First-principles data

non-crystalline In-Zn oxide of metal composition In:Zn = 2:1, In atom (neighbours O at 2.17, 2.18, 2.20, 2.24 and 2.27 Å; H at 1.84 Å; nearest metal In at 3.22 Å; 1.84 Å from the defect) at interstitial H (charge -1; as H on metal; nearest metals In at 1.8 Å, In at 2.0 Å, Zn at 2.9 Å, Zn at 3.1 Å and In at 3.4 Å)
functional: DFT (r2SCAN)
remark: such values missed their lab check, which had only other elements; a learned potential made the glass; usually not the lowest form at this charge
quadrupole coupling C_Q of ¹¹⁵In: 153 MHz
field-gradient asymmetry η: 0.78

amorphous In-Ga-Zn oxide (In:Ga:Zn = 4:1:1), O atom (bonded to 1 In and 2 Ga; to 2 In and 2 Ga without the defect; 3.04 Å from the defect) at an O vacancy holding two H (charge 0; as two H on metals; the missing O was bonded to 3 In and 1 Zn; nearest metals In at 2.2 Å, Zn at 2.2 Å, In at 2.3 Å, In at 2.5 Å and Ga at 3.2 Å)
functional: DFT (r2SCAN)
remark: such values missed their lab check; a learned potential made the glass
quadrupole coupling C_Q of ¹⁷O: 5.17 MHz
field-gradient asymmetry η: 0.81

amorphous Ga2O3, O atom (bonded to 3 Ga; 2.55 Å from the defect) at an O vacancy holding one H (charge +1; as H on metal; the missing O was bonded to 3 Ga; nearest metals Ga at 1.9 Å, Ga at 2.2 Å, Ga at 2.6 Å, Ga at 2.7 Å and Ga at 2.9 Å)
functional: DFT (r2SCAN)
remark: such values missed their lab check; a learned potential made the glass
quadrupole coupling C_Q of ¹⁷O: 5.12 MHz
field-gradient asymmetry η: 0.34

CMo2 [Pbcn, no. 60], Mo-site Nb (Nb_{Mo})
functional: DFT (r2SCAN)
Bader charge of Nb: 1.29 e
magnetic moment of Nb: 0 μB
relaxation volume: 2.1 Å³
shortest Nb-C distance: 2.14 Å